When ZnPbCl6 (R-3) is calculated with MACE-MPA-0 (machine-learned potential) (remark: without LO-TO splitting), the ω_max(Γ) is 251 1/cm.
We ran DFT-PBE on Ti2GaAl (P4/mmm) ((001) plane strained biaxially by +2.25%) and found that its DOS within ~0.2 eV of E_F is 0.862 states/eV per atom, its elastic strain energy is 7.743 meV/atom and its average in-plane normal stress (+ tensile, − compressive) is 3.464 GPa.
We ran rev-vdW-DF2 on GaB5N3P3 (P-6m2) and found that its CBM effective mass is 0.33 mₑ.
We ran PET-OMat-S (machine-learned potential) on ferroelectric orthorhombic zirconia and found that its isotropic shear modulus μ (Hill approximation) is 96.76 GPa, its E_VRH is 248.3 GPa, its relative energy (rutile phase = 0) is -18.99 meV/atom, its Poisson's ratio (Voigt–Reuss–Hill average) is 0.283, its polycrystalline longitudinal sound velocity is 7.374 km s⁻¹ and its v_t (polycrystal) is 4.056 km s⁻¹. Measurements on ZrO2 (monoclinic, P21/c) find a shear modulus of 96.5 GPa. Measurements on ZrO2 (phase not stated) find a Young's modulus of 207 GPa (ceramic), a Poisson's ratio of 0.31 (298 K), a longitudinal speed of sound of 7020 m/s (ceramic, sample density 5.70 g/cm3) and a transverse speed of sound of 3660 m/s (ceramic, sample density 5.70 g/cm3).
We ran PET-OMAD-S (machine-learned potential) on W2MoSi6 (Fmmm) (+0.8% uniaxial deformation along [010]) and found that its mean atomic volume is 13.4 Å³/atom.
We ran SCAN on Sn2TiTaO6 (P4/mmm) and found that its DOS within ~0.2 eV of E_F is 0.338 states/eV per atom.
When TiNbO4 (I-4m2) (+3.38% shear deformation between [100] and [001]) is calculated with SCAN, the DOS within ~0.2 eV of E_F is 0.418 states/eV per atom, the spin polarisation near the Fermi level is 75.53 % and the maximum spin magnetic moment on a single atom is 0.480 μ_B.
We ran revTPSS on aluminum niobate (AlNbO4) (P-4m2) (remark: doubtful) and found that its CBM effective mass is 0.72 mₑ.
When AgGaTe2 (I-42d) is calculated with DFT-r2SCAN, the harmonic average of the effective mass of holes over crystal directions is 0.163 mₑ and the melting temperature is 924.2 K. In experiments on AgGaTe2 (I-42d), the melting point is 717 °C.
When cobalt monophosphide (CoP) (Pnma) is calculated with MACE-MPA-0 (machine-learned potential), the E_f is -0.60 eV per atom. In experiments on it, the formation enthalpy is -125.5 kJ/mol (MnP type, from red phosphorus).
When Ga2S2Se (Imm2) ((100) plane strained biaxially by +2.4%) is calculated with GW (G0W0 from PBE), the computed smallest direct gap is 1.676 eV.
When SnGeO4 (P321) (at 2 GPa) is calculated with DFT-PBEsol, the CBM effective mass is 0.39 mₑ.
When YAl5N6 (P-3m1) is calculated with DFT (LDA), the E_f is -1.74 eV per atom.
We ran DFT-PBEsol on Mg3Zn4S3Se4 (Imm2) ((001) plane strained biaxially by -3%) and found that its a is 3.867 angstrom, its b is 3.868 angstrom, its lattice constant c is 41.05 angstrom, its density is 4.038 g/cc, its mean nearest-neighbour (NN) spacing is 2.400 angstrom and its distance from magnesium to the closest atom in its first coordination shell is 2.430 angstrom.
When KSnClI2 (P4/mmm) (at 4 GPa) is calculated with PBE+D3(BJ), the mean atomic volume is 36.1 Å³/atom.
We ran HSE06@PBE on BaSrHf2O6 (P4/mmm) (at 12 gigapascals) and found that its computed band-gap energy is 5.58 eV.
When HfSnO4 (P21/m) is calculated with DFT-PBEsol, the computed smallest direct gap is 2.790 eV.
When TaCuAl2 (I-4m2) is calculated with DFT-PBE, the electronic density of states at the Fermi level N(E_F) is 0.718 states/eV per atom and the average Fermi velocity is 3.608 10⁵ m/s.
When L10 TiRh ((110) plane strained biaxially by -2%) is calculated with revTPSS, the DOS within ~0.2 eV of E_F is 1.189 states/eV per atom, the average Fermi velocity is 3.672 10⁵ m/s, the elastic strain energy is 10.46 meV/atom and the average in-plane normal stress (+ tensile, − compressive) is -5.636 GPa.
When KSrCO3F (P-6m2) ((0001) plane strained biaxially by +2%) is calculated with PET-OMat-S+D3(BJ) (machine-learned potential), the elastic strain energy is 4.632 meV/atom and the average in-plane normal stress (+ tensile, − compressive) is 2.166 GPa.
When SnGe (P-6m2) ((11-20) plane strained biaxially by +2%) is calculated with GFN1-xTB (tight binding), the mean atomic volume is 28.9 Å³/atom.
When Dy2Mn4Ni13Si9 (Fmmm) is calculated with DFT-PBE, the E_f is -0.52 eV per atom.
We ran DFT-PBEsol on CrB-type YbSi and found that its mean atomic volume is 21.0 Å³/atom.
We ran SCAN on wurtzite MgO (P63mc) and found that its computed band-gap energy is 4.14 eV. As measured, MgO (Fm-3m) has a band gap of 7.77 eV.
When PtSTe (P3m1) (at 1.5 GPa) is calculated with r²SCAN+D3(BJ), the a is 3.816 angstrom, the lattice constant c is 4.818 angstrom, the density is 9.694 g/cc, the mean nearest-neighbour (NN) spacing is 2.533 angstrom, the distance from sulfur to the closest atom in its first coordination shell is 2.492 angstrom and the longest S–X distance (X = first-shell neighbor) is 2.492 angstrom.
We ran DFT-r2SCAN on CsCl-type VRu and found that its DOS within ~0.2 eV of E_F is 1.496 states/eV per atom, its average Fermi velocity is 3.217 10⁵ m/s, its isotropic shear modulus μ (Hill approximation) is 89.49 GPa, its E_VRH is 242.2 GPa, its elastic stiffness coefficient c11 is 370.7 GPa and its elastic stiffness coefficient c12 is 226.3 GPa.
When Si3C (R3m) is calculated with PET-OMAD-S (machine-learned potential) (remark: without LO-TO splitting), the ω_max(Γ) is 721 1/cm.
We ran DFT-PBEsol on vacancy-ordered double perovskite Cs2TeCl6 (Fm-3m) (-1% biaxial strain in the (001) plane) and found that its static relative permittivity is 7.3.
When Ag2Al2SeS3 (C2) ((001) plane strained biaxially by -3%) is calculated with DFT-PBEsol, the computed smallest direct gap is 1.753 eV.
When h-boron nitride (P63/mmc) (+2% uniaxial deformation along [0001]) is calculated with r²SCAN+rVV10, the computed band-gap energy is 4.22 eV. In experiments on unstrained BN (hexagonal, P63/mmc), the band gap is 5.8 eV (298 K).
When ZnSn3O4 (P4mm) (at 0.5 gigapascals) is calculated with HSE06@PBE, the computed smallest direct gap is 2.286 eV.
We ran DFT (LDA) on Cs2Zn3ZrF12 (R-3m) and found that its computed band-gap energy is 3.60 eV.